According to r2SCAN+rVV10 on rev-vdW-DF2 geometries, an ordered monolayer of the thiol C6HF5S (R-SH → RS* + ½ H2, R = pentafluorophenyl) on bare Cu(111) (3.04 molecules per nm², 1 per cell) (remark: not checked against measurements) has a work function of the unfunctionalized surface of 4.94 eV.